Computed values

r2SCAN+rVV10 gives ordered MgSnAs1.5P0.5 in C2, monoclinic a magnetic moment of 0.00 μB per atom.

optB86b-vdW gives ScBe2C2 in P-3m1 a magnetic moment of 0.00 μB per atom.

rev-vdW-DF2 gives scandium carbide (Sc2C) in P-3m1, trigonal a magnetic moment of 0.00 μB per atom.

r2SCAN+U gives FMoO5V in P21, monoclinic a magnetic moment of 0.00 μB per atom.

DFT-PBEsol predicts that beryllium platinum sulfide (BePtS2) in P42/mmc, tetragonal has a magnetic moment of 0.00 μB per atom.

DFT-r2SCAN predicts that H3P9Si7 in P3, trigonal has a magnetic moment of 0.00 μB per atom.

r2SCAN+rVV10 predicts that Al6Au5HgLiMg11O24 in P-1, triclinic has a magnetic moment of 0.00 μB per atom.

DFT-r2SCAN gives Ta3WNi4B4 in Pmm2 a magnetic moment of 0.00 μB per atom.